DFT results

At the HSE06 level, a tantalum interstitial defect in β-Si3N4 (charge 0, spin 1/2, about S6 symmetry, nucleus: Si with 4 N at 1.72 to 1.74 Å, 4.55 Å from the atom with the most spin, mean of 6 alike) (remark: the isotropic part lacks core polarization) shows an isotropic HFCC of ²⁹Si of 0.70 MHz and an anisotropic HF interaction constant b for ²⁹Si (defined by A∥ = a + 2b) of -0.18 MHz.